Calculated properties

[DFT (r2SCAN)] ZrCu2O4 (space group I4_1/a, no. 88): incompressibility = 214 GPa
[DFT (r2SCAN)] CoRu7 (space group P-6m2): shear modulus μ = 175 GPa, modulus of elasticity in tension = 442 GPa